First-principles data

crystal	symmetry	case	theory	cell parameter a [Å]	lattice parameter b [Å]	length of lattice vector c [Å]	doped-site bond distance d_avg, averaged over the 4 nearest neighbours [Å]	per-atom volume change ΔV/V0 [%]
Cu2B2SSe3	C2	Zn on the Cu site (Zn_Cu), 1 in every 8 substituted	DFT (r2SCAN)	10.70	5.294	5.204	2.405	0.874